Computed values

## shorted capacitor of wurtzite Al0.67Sc0.33N (0001) on Pt(111) and under W-ended WN(0001), 8 cation planes thick, ordered alloy with zigzag chains of the rarer cation, fcc Pt and NiAs-type WN strained to fit the film, abrupt single-domain model, polarized away from the top interface, planes counted from the interface that the polarization points away from
r²SCAN+rVV10 results
remark: not checked against measurements
density of states at the Fermi level in cation plane 7: 0.011 per eV per cation
density of states at the Fermi level in cation plane 8: 0.021 per eV per cation

## tetragonal-phase (P4mm) BaTiO3 (001) capacitor with a SrO-ended SrRuO3(001) lower electrode and a SrO-ended SrMoO3(001) upper electrode, shorted, 17 cation planes thick, ending in TiO2, cubic perovskite SrRuO3 and cubic perovskite SrMoO3 strained to fit the film, abrupt single-domain model, polarized away from the top interface, reached by spontaneous reversal from the opposite polarity, planes counted from the interface that the polarization points away from
r²SCAN+rVV10 results
remark: not checked against measurements
density of states at the Fermi level in cation plane 7: 1.7e-05 per eV per cation
density of states at the Fermi level in cation plane 8: 2e-07 per eV per cation
density of states at the Fermi level in cation plane 9: 3.8e-06 per eV per cation
density of states at the Fermi level in cation plane 10: 1.4e-07 per eV per cation
density of states at the Fermi level in cation plane 11: 2.5e-05 per eV per cation
density of states at the Fermi level in cation plane 12: 1.7e-06 per eV per cation

## short-circuited metal-insulator-metal stack (metal: Mo(110), insulator: wurtzite Al0.67Sc0.33N(0001)), 8 cation planes thick, ordered alloy with zigzag chains of the rarer cation, bcc Mo strained to fit the film, single domain, with 1/3 O added for each outermost cation at its top interface, polarized toward the top interface, planes counted from the interface that the polarization points away from
r²SCAN+rVV10 results
remark: not checked against measurements; an interface reacted
density of states at the Fermi level in cation plane 7: 0.0035 per eV per cation
density of states at the Fermi level in cation plane 8: 0.053 per eV per cation

## zero-bias junction of w-Al0.67Sc0.33N(0001) with Ti-terminated TiN(111) on both sides, 8 cation planes thick, ordered alloy with zigzag chains of the rarer cation, rock-salt TiN strained to fit the film, abrupt single-domain model, polarized from bottom to top, with one added N atom in the layer of cation plane 6 from the bottom, one per 55 Å², neutral cell, planes counted from the interface that the polarization points away from
r²SCAN+rVV10 results
remark: not checked against measurements; the electrode is strained by up to 5.6%
density of states at the Fermi level in cation plane 7: 0.0095 per eV per cation
density of states at the Fermi level in cation plane 8: 0.038 per eV per cation